Compound, Symmetry, Functional, Result
SrSn2Se4, Cmc2_1, DFT-PBE, calculated electronic band gap 0.00 eV
NiCrO(PO4), C2/c, DFT-r2SCAN, maximum on-site magnetic moment 2.41 μ_B; magnetization 0.14 T; ferromagnetic stabilization energy relative to the lowest competing magnetic order -25 meV per magnetic atom
LiScCuGa, F-43m, DFT-r2SCAN, V/N 15.0 Å^3/atom
SrCdFe2O5, Cc, r2SCAN+U, V/N 12.9 Å^3/atom